Computed values

Task: estimate the MACE-MPA-0+D3(BJ) (machine-learned potential) result for As1 O6 Sb1 U1 (space group Cm) (1 + 1 superlattice).
Answer: highest zone-centre vibration of the computed cell 813.5 cm⁻¹

Task: estimate the GFN1-xTB (tight binding) result for laitakarite (Bi4Se2S).
Answer: highest zone-centre vibration of the computed cell 288.1 cm⁻¹

Q: What does SevenNet-l3i5 (machine-learned potential) give for ordered Sn0.5Si0.5O2 (space group I-4m2)?
A: The highest zone-centre vibration of the computed cell is 806.9 cm⁻¹.

Q: What does GGA-PBEsol give for ScAlO3 (scandium aluminate) (space group Pm-3m)?
A: The highest zone-centre vibration of the computed cell is 880.1 cm⁻¹, the Poisson's ratio (Hill average) is 0.235, the longitudinal speed of sound in a polycrystal is 9.750 km/s, the transverse speed of sound in a polycrystal is 5.735 km/s and the elastic Debye temperature is 896.0 K.
Measurements on ScAlO3 (Pnma) find a longitudinal speed of sound of 9.25 km/s (polycrystal, bulk density 4.15 g/cm3). Measurements on ScAlO3 (perovskite, Pnma) find a transverse speed of sound of 5.72 km/s (isotropic aggregate).

Q: What does GGA-PBEsol give for Cd1 Hg1 O1 Te1 (space group I212121) (1 + 1 superlattice)?
A: The highest zone-centre vibration of the computed cell is 397.0 cm⁻¹.

Q: What does SevenNet-0+D3(BJ) (machine-learned potential) give for AgC2N3 (space group Cmcm)?
A: The highest zone-centre vibration of the computed cell is 2333 cm⁻¹.